Calculated properties

Compound & Space group & Functional & Result \\
\hline
TlCuAsO4 & C2/c & r²SCAN shifted to the HSE06 gap & optical absorption edge at 1 μm⁻¹ (direct transitions only) 3.46 eV; calculated offset of the absorption onset above the band gap 0.08 eV; optical absorption edge at 10 μm⁻¹ (direct transitions only) 3.58 eV; α_dir(589 nm) 0.00 per μm; ideal solar cell efficiency η (thickness L = 0.5 μm, direct absorption) 1.4 % \\
VRhZn & P4/nmm & DFT (r2SCAN) & shortest V–Rh bond length 2.55 angstrom; d_NN(Zn–Zn) 2.60 angstrom \\
BaLa2ZnO5 & I4/mcm & r²SCAN shifted to the HSE06 gap & long-wavelength index of refraction 2.03; optical permittivity ε_opt 4.14; refractive index at 589 nm 2.07; long-wavelength refractive-index anisotropy 0.018; optical birefringence at 589 nm 0.020; Abbe number (ν_d) 37 \\
Mg4ZnGa & P4/mmm & DFT (r2SCAN) & V/N 19.6 Å³ per atom \\